{"compound": "orthorhombic Bi2MoO6", "space_group": "Cmce", "system": "4 GPa", "method": "DFT-PBE", "remark": "doubtful: the gap is so narrow that the bands may be crossed or inverted", "computed minimum vertical band gap [eV]": 0.140}